rev-vdW-DF2//r²SCAN+rVV10 gives the reaction SiH3(g) + H* → SiH4(g) (abstraction by a radical) at a surface Si atom on H-covered Si(110) (1.25 nm² cell) (remark: r2SCAN+rVV10 missed its lab check on barriers; no saddle was found; the barrier from the intact adsorbed state is unknown) an overall energy barrier including desorption (largest rise from any state to a later one) of 0.16 eV.
RPBE on rescaled rev-vdW-DF2 geometries predicts that O out-diffusion at the Rh(111) surface (the most weakly bound atom of an adsorbed layer of 10.6 O atoms/nm² (6 per cell), with the others left on the surface, from its most stable site 2.15 to 4.3 Å deep to that up to 2.15 Å deep) (remark: not checked against measurements) has an overall activation energy (no ZPE) of 1.34 eV.
RPBE//r²SCAN+rVV10 predicts that the reaction O-H* + (O)2Zr(NMe2)2* → (O)3Zr(NMe2)* + HNMe2 (later ligand exchange; following O-H* + Zr(NMe2)4 → O-Zr(NMe2)3* + HNMe2 and then O-H* + O-Zr(NMe2)3* → (O)2Zr(NMe2)2* + HNMe2; the grafted Zr is bonded to two O of the surface) on non-crystalline SiO2 with 4.1 surface OH per nm² (1.45 nm² cell) (remark: r2SCAN+rVV10 missed its lab check on barriers; may be largely strain; no saddle was found; one patch of a glass that a learned potential made) has an overall energy barrier including desorption (largest rise from any state to a later one) of 0.28 eV.
RPBE//r²SCAN+rVV10 predicts that the etch step *IrF2 + *F → IrF3(g) (the Ir is an adatom, and takes F from the terrace) on (111) surface of iridium carrying 1.0 F per nm² on the terrace (1.02 nm² cell) (remark: not checked against measurements; a higher saddle may lie on the way; a structure isn't fully relaxed; the open-shell product is less sure; the saddle may be that of another motion) has an overall barrier including desorption (largest rise from any state to a later one) of 2.73 eV.
r²SCAN+rVV10 predicts that the ligand transfer F* + BCl3 → Cl* + BFCl2, which hands Cl to a top Hf atom (originally bonded to 5 F and 3 O) on fluorine-terminated m-HfO2(-111) with a F surface density of 18.3 nm⁻² (1.31 nm² cell) (remark: this method missed its lab check on barriers; a lower path may exist; a surface atom is also pulled from its site; the product has a lower form; the starting site has a lower form; the surface is metastable, as it has a lower form) has an overall barrier including desorption (largest rise from any state to a later one) of 1.00 eV.
RPBE//r²SCAN+rVV10 gives the etch step *ReCl + *Cl → ReCl2(g) (the Re is an adatom, and takes Cl from the terrace) on Re(0001) with 3.8 Cl per nm² on its terrace (1.05 nm² cell) (remark: not checked against measurements; a higher saddle may lie on the way; the open-shell product is less sure) an overall barrier including desorption (largest rise from any state to a later one) of 4.53 eV.
ωB97M-V//r²SCAN+rVV10 gives the reaction O-H* + W(NtBu)2(NMe2)2 → O-W(NtBu)2(NMe2)* + HNMe2 (first ligand exchange) on hydroxylated alpha-Al2O3 (0001) surface with 15.3 bridging OH groups per square nanometre (1.37 nm² cell) (remark: r2SCAN+rVV10 missed its lab check on barriers; a lower path may exist; includes a rearrangement after desorption) an overall energy barrier including desorption (largest rise from any state to a later one) of 0.91 eV.
HSE06-D3(BJ)//r²SCAN+rVV10 predicts that the reaction Si-H* + Ti(OiPr)4 → Si-Ti(OiPr)3* + iPrOH (ligand exchange on a hydrogen-ended surface) on H:Si0.5Ge0.5(100)-2×1 (two H per dimer, one on each atom) (1.22 nm² cell) (remark: not checked against measurements; one random arrangement of the alloy) has an overall energy barrier including desorption (largest rise from any state to a later one) of 1.12 eV.